Cd$_{7}$S$_{4}$Se$_{3}$ [R3, no. 146], P-for-S substitution (site 1 of 2), substituted fraction x = 1/8; DFT-PBEsol (remark: doubtful); total magnetization of the cell 0.159 μ_B; maximum local spin moment 0.028 μ_B
stannite-type SnZnAg$_{2}$S$_{4}$, W-for-Sn substitution, substituted fraction x = 1/4; DFT-r2SCAN; total magnetization of the cell 1.915 μ_B; maximum local spin moment 1.033 μ_B
CaPS3, Se substituting for P in a sheet, 1 in 6; DFT-PBEsol; total magnetization of the cell 1 μ_B
ilmenite TiMgO$_{3}$, Ru-for-Ti substitution, substituted fraction x = 1/14; DFT-PBEsol; total magnetization of the cell 2 μ_B; maximum local spin moment 1.200 μ_B
GeS$_{2}$ [P4$_{2}$/nmc, no. 137], Ta-for-Ge substitution, substituted fraction x = 1/8; mBJ (remark: doubtful); total magnetization of the cell 0.111 μ_B; maximum local spin moment 0.062 μ_B
Sc2PbZrO6 [Pmn21], F substituting for O (site 1 of 4), 1 in 24; DFT-PBEsol; total magnetization of the cell 1 μ_B; maximum local spin moment 0.167 μ_B
cubic MnTlCl$_{3}$, In-for-Mn substitution, substituted fraction x = 1/6; r2SCAN+rVV10; total magnetization of the cell 4 μ_B; maximum local spin moment 4.486 μ_B
GaAlSSe2 [Cc], neutral Al vacancy, 30-atom cell; r2SCAN+D3(BJ); total magnetization of the cell 1 μ_B; maximum local spin moment 0.324 μ_B
VLiRb$_{2}$S$_{4}$ [Fddd, no. 70], Sn-for-vanadium substitution, substituted fraction x = 1/4; DFT-PBEsol (remark: doubtful: the moment doesn't fit the electron count, so bands are partly filled on this k-mesh); total magnetization of the cell 0.516 μ_B; maximum local spin moment 0.116 μ_B
MnSb$_{2}$O$_{6}$ [P$\bar{3}$1m, no. 162], Bi-for-Sb substitution, dopant: Bi, 25%; GAM; total magnetization of the cell 10 μ_B; maximum local spin moment 4.610 μ_B
Ga$_{5}$InS$_{6}$ [P3m1, no. 156], Pb-for-In substitution, substituted fraction x = 1/4; MS-B86bl (remark: doubtful: the moment doesn't fit the electron count, so bands are partly filled on this k-mesh); total magnetization of the cell 0.556 μ_B; maximum local spin moment 0.124 μ_B
SnHgCu$_{2}$Te$_{4}$ [I$\bar{4}$2m, no. 121], Ru-for-Sn substitution, substituted fraction x = 1/4; DFT-PBEsol (remark: doubtful); total magnetization of the cell 0.164 μ_B; maximum local spin moment 0.044 μ_B